DFT results

formula & space group & case & method & remark & result \\
\hline
reaction Ir(EtCp)(cod)* + O* → Ir(cyclo[C(CHCH3)CHCHCHCH])(cod)* + OH* on Ir(211) precovered with 7.7 O per nm² & - & 1.82 nm² cell, cod: 1,5-cyclooctadiene & rev-vdW-DF2 & this method missed its lab check on clean surfaces' barriers & activation barrier from the separately adsorbed reactants 0.80 eV \\
F on O's site in amorphous In-Ga-Zn oxide (In:Ga:Zn = 1:4:1) & - & at an O site originally bonded to Ga at 1.87 Å, Ga at 2.10 Å, In at 2.18 Å & HSE06 (relaxed in HSE06) & a learned potential made the glass; not checked against measurements; one site in one model; one of its charges may have a lower form & transition level below conduction band (+1/-1) -0.98 eV \\
MgAl2O4 spinel & Fd-3m & interstitial Pt & HSE06 hybrid DFT & a lower state may be missing; this method missed its lab check on levels & zero phonon line (electron capture at charge +1) 3.74 eV; relaxation energy (electron capture at charge +1) 1.17 eV; mean phonon energy (electron capture at charge +1) 79 meV; lower bound on the Huang Rhys factor (electron capture at charge +1) 14.7; classical barrier to nonradiative capture (electron capture at charge +1) 1.41 eV; emission peak if radiative (electron capture at charge +1) 2.57 eV \\
adsorbate-free Ru(0001) & - & C atom (bonded to H and 2 C) of intact adsorbed Pt(MeCp)Me3, adsorbate coverage of 0.99 per nm² & PBEsol ΔSCF on r2SCAN+rVV10 geometries & its lab check passed, but had no case like this; partly dissociated, with a bond stretched by over 18%; at best metastable, as a reacted form is lower & core-level C 1s binding energy (from the Fermi level, calibrated to one measured line) 283.64 eV \\